Computed values

| Compound | Symmetry | System | Method | Remark | Result |
|---|---|---|---|---|---|
| gaseous NbS | - | name: niobium monosulfide | binary-encounter-Bethe (BEB) theory on Hartree-Fock orbitals with an ωB97M-V threshold | not checked against measurements; Hartree-Fock's electronic state may differ from DFT's | peak value of the total electron ionisation cross-section Q_ion 10.6 Å²; E(σ_max) for electron-impact ionization 54 eV |
| amorphous In-Ga-Zn-O (In:Ga:Zn = 4:2:3) | - | O atom (bonded to 2 In and 1 Ga; 2.85 Å from the defect) at an O vacancy holding one H (charge +1; as H on metal; the missing O was bonded to 2 In and 1 Ga; nearest metals Ga at 1.6 Å, In at 2.1 Å, In at 2.9 Å, In at 3.1 Å and Ga at 3.2 Å) | HSE06 on r2SCAN geometries | such values missed their lab check; a learned potential made the glass | NQCC C_Q for ¹⁷O 4.64 MHz |
| CH₂C(ads) → CHC(ads) + H(ads) on NiAl(110) with mixed Al/Ni termination | - | - | optB88-vdW//rev-vdW-DF2 | not checked against measurements | surface reaction energy ΔE, each adsorbate in its own cell 0.21 eV |
| amorphous Si₃N₄ with 4.3×10¹⁴ cm⁻² NH₂ and 4.3×10¹⁴ cm⁻² NH | - | reaction N-H* + Ta(NtBu)(NMe2)3 → N-Ta(NtBu)(NMe2)2* + HNMe2 (Ta(NtBu)(NMe2)3 = (tert-butylimido)tris(dimethylamido)tantalum), surface cell area 1.16 nm² | HSE06-D3(BJ)//r2SCAN+rVV10 | not checked against measurements; its edge-sharing tetrahedra may be unusually reactive; one patch of a glass that a learned potential made; the slab has a lower form | ΔE, separated reactants → adsorbed products -1.57 eV; reaction energy from the separated reactants to the separated products -1.06 eV; energy required to desorb the gaseous product 0.52 eV |
| Si(001)-2×1 surface without adsorbates | - | band of the Si-P stretch of PH2 bonded to Si (mixed with the motion of the slab's own bonds; one mode per cell) at the reacting site after the step PH3(g) → PH2* + H* (at the two atoms of one dimer (bare Si and bare Ge)), 2.4 nm² surface cell | rev-vdW-DF2 | not checked against measurements; the product may have lower forms | infrared intensity per cell for polarization perpendicular to the surface 2.3 km/mol |
| α-cristobalite SiO₂(101) with single silanols (one OH per surface Si) at 4.9 per nm² | - | reaction O-H* + SiHCl3 → O-SiHCl2* + HCl (first ligand exchange), 1.63 nm² supercell | transition-state theory on r2SCAN+rVV10 | this method missed its lab check on barriers | log10 of the gas-surface reaction rate in s⁻¹ per free site at a reactant gas pressure of 1 Torr and 100 °C -4.5; log10 of the gas-surface reaction rate in s⁻¹ per free site at a reactant gas pressure of 1 Torr and 200 °C -3.4; log10 of the gas-surface reaction rate in s⁻¹ per free site at a reactant gas pressure of 1 Torr and 300 °C -2.7; log10 of the gas-surface reaction rate in s⁻¹ per free site at a reactant gas pressure of 1 Torr and 400 °C -2.2; log10(k/s⁻¹) from the adsorbed state at 100 °C 1.7; log10(k/s⁻¹) from the adsorbed state at 200 °C 3.7 |
| gas-phase reaction SF3 → SF2 + F | - | - | CCSD(T)//PBE0-D3(BJ) | not checked against measurements | reaction enthalpy for bond cleavage at 298 K 225.5 kJ/mol |
| organosilicate glass (SiCOH) with CH2 as a quarter of its bridges (modelled as Si32C16O48H32) | - | reaction Si-O + H2O → Si-OH + H-O of one molecule with one Si-O bond, at one 1.64 Å bond picked as typical, with the attacked Si bonded to 2 O and 2 C, and the leaving O to 2 Si at an angle of 131° to the bond | r2SCAN+rVV10 | the glass is a bond-switching model; the highest of 2 saddles; rough, as the saddle's unstable mode wasn't resolved | ZPE correction to the barrier measured from the separated reactants (free gas and empty glass) 0.07 eV |
| Ruddlesden-Popper-type Ba₃Ti₂O₇ | - | (001) film at +2% biaxial strain, space group Fmm2, the ideal Ruddlesden-Popper cell's axes a ≤ b, single domain at 0 K and fixed strain | r2SCAN+rVV10 with PBEsol's Born charges and ε∞ | this method missed its lab check | lowest principal value of the static dielectric constant κ 23.2; principal static dielectric constant ε2 (ε1 ≤ ε2 ≤ ε3) 24.1; largest principal component of the total (electronic + ionic) static dielectric tensor 37.7 |
| gas-phase insertion pathway from GaF₃ + SiH₂ to Ga(SiH₂F)F₂ | - | - | ωB97X-D3(BJ) | - | d(Ga-F) for the reacting bond of reactant 1 1.73 Å; Mayer bond order of the reacting Ga-F bond in the first reactant 1.06; q(Ga) (Hirshfeld, reactant 1) 0.83 e |
| freestanding corundum-type Al₂O₃ (α phase, R3̄c) nanosheet with (112̄0) faces and a thickness of 6 cation layers | - | lattice allowed to relax in the film plane, areas evaluated as cut, nothing adsorbed, axes of the 4.8 × 4.8 × 13.0 Å cell | r2SCAN+rVV10 | not checked against measurements | average net cation charge from Bader analysis in cation layer 1 from the surface, mean of both surfaces 2.50 e; average net cation charge from Bader analysis in cation layer 2 from the surface, mean of both surfaces 2.52 e; average net cation charge from Bader analysis in cation layer 3 from the surface, mean of both surfaces 2.52 e |
| gas-phase dissociative ionization e⁻ + InMe(NEtMe) → In(NEtMe)⁺ + CH3 + 2 e⁻ | - | - | CCSD(T)//ωB97X-D3(BJ) | not checked against measurements | thermochemical threshold at 0 K 7.66 eV |
| pristine RuAl (110) facet | - | F atom (bonded to C; one of 2 alike) of intact adsorbed CF2, at a coverage of 1.00/nm² | PBEsol ΔSCF on r2SCAN+rVV10 geometries | not checked against measurements; at best metastable, as a reacted form is lower | ΔBE(F 1s) vs. F bonded to C in CF₂(g) (adsorbate-free surface work function Φ added) -5.39 eV |
| alpha-AlF₃ | R3̄c, rhombohedral | Hᵢ center | DFT (r2SCAN) | - | number of unpaired electrons in the +1 charge state 0.0; number of unpaired electrons in the 0 charge state 1; number of unpaired electrons in the -1 charge state 0.0; H site-projected magnetic moment inside the PAW augmentation sphere, defect charge 0 0.40 μ_B |
| R-type (parallel) bilayer GaS sliding from the AbbA BccB state to the AbbA CaaC state | - | site letters run upward through the stack, cations lowercase and anions uppercase | DFT-LDA | not checked against measurements; the LDA lacks long-range dispersion | interlayer E_bind 8.49 meV/Å^2 |
| (111) ISF in fcc Ag₀.₈₃₃Mg₀.₁₆₇ solid solution with random site occupancy | - | segregation-free | RPBE on r2SCAN geometries | the same calculation in r2SCAN missed its lab check | planar fault energy 6.0 mJ/m² |
| rock-salt TiN | Fm-3m | Zn migration by the vacancy mechanism, path: the lowest for long-range travel, on Ti's site, paired with a vacancy of Ti | DFT (PBEsol) | a rival form or path lies close; not checked against measurements | migration barrier at a hydrostatic volumetric strain of -1.5% 3.820 eV; migration barrier at a hydrostatic volumetric strain of +1.5% 3.454 eV; diffusion barrier with -2% equibiaxial strain applied in the (001) plane (most favourable orientation) 3.889 eV; diffusion barrier with +2% equibiaxial strain applied in the (001) plane (most favourable orientation) 3.184 eV; migration energy at -1% strain under uniaxial stress along [100], most favorable orientation 3.685 eV; migration energy at +1% strain under uniaxial stress along [100], most favorable orientation 3.538 eV |
| 4H-SiC | - | V_{C}-B_{Si} pair, global-minimum configuration found for each charge state | DFT (r2SCAN) | not checked against measurements | Ω_rel at q = 0 -6.3 Å^3; strain derivative of the formation energy in charge state 0 under tensile biaxial strain in the (001) plane 224 meV/%; rate of change of the formation energy with uniaxial-stress tensile strain along [100], q = 0, lowest value over orientations 31 meV/%; dE_f/dε for uniaxial stress ∥ [100] (ε > 0 in tension, q = 0, max. over orientations) 206 meV/% |
| lutetium-doped wurtzite GaN (8.33% of cation sites) | - | (0001) film, +1% biaxial strain, Ga₄₄Lu₄N₄₈ SQS cell, homogeneous polarization switching via the h-BN-like structure | r2SCAN+rVV10 | - | saddle-point volume per cation site 22.70 Å^3; c/a (TS) 1.523; theoretical energy gap (at the transition state) 2.09 eV |
| TS of the addition channel leading to OsO₂(OH)₂ in the gas-phase reaction of OsO₄ with H₂ | - | singlet PES | ωB97X-D3(BJ) | - | abs(ν_imag) 1189 cm^-1; net Hirshfeld charge on the first reactant moiety -0.08 e |
| an isolated pair of neutral Cl and Ir atoms | - | lowest electronic state found, head-on collision, by centre-of-mass energy | scalar-relativistic Hartree-Fock | not checked against measurements | turning-point distance for a collision energy of 300 eV 0.836 Å; turning-point distance for a collision energy of 1000 eV 0.599 Å; turning-point distance for a collision energy of 3000 eV 0.4232 Å |
| Ga₂O₃ in the amorphous state | - | Ga atom (neighbours O at 1.81, 1.86, 1.89 and 1.90 Å; nearest metal Ga at 2.74 Å; 3.11 Å from the defect) at an O vacancy (charge +1; the missing O was bonded to 3 Ga; nearest metals Ga at 1.7 Å, Ga at 1.8 Å, Ga at 2.1 Å, Ga at 3.1 Å and Ga at 3.1 Å) | HSE06 on r2SCAN geometries | not checked against measurements; a learned potential made the glass; this method's Ga and In couplings were 30 to 70% too small in two measured radicals; the isotropic part lacks core polarization; this form is never the stable one in HSE06 | isotropic component of the ⁶⁹Ga hyperfine coupling tensor 125 MHz; ⁶⁹Ga hyperfine tensor eigenvalue closest to zero 121 MHz; gallium-69 principal hyperfine parameter A of intermediate magnitude 121 MHz; largest-magnitude ⁶⁹Ga A-tensor principal component 133 MHz |
| overall reaction TaI₅(g) + (13/4) SiH₃CH₃(g) = TaSi₂(s) + (5/4) SiI₄(g) + (13/4) H₂(g) + (13/4) CH₄(g) | - | - | rev-vdW-DF2 | this method missed its lab check, putting depositions too far uphill | electronic energy change of the reaction, ΔE -2.55 eV; ΔG at 200 °C with each gas at 1 bar -4.08 eV; ΔG at 300 °C with each gas at 1 bar -4.40 eV; ΔG at 400 °C with each gas at 1 bar -4.72 eV |
| monoclinic HfO₂ | - | Cᵢ center, total spin moment of 1 μB in the +3 charge state and 0 μB in the +2 charge state, with a metastable structure in the +2 charge state | hybrid DFT (HSE06) | one charge is never the lowest (negative U) | offset ΔQ of the potential energy curve minima for charge states +3 and +2 3.28 amu^½ Å; largest atomic displacement between the +3 and +2 charge states 0.31 Å |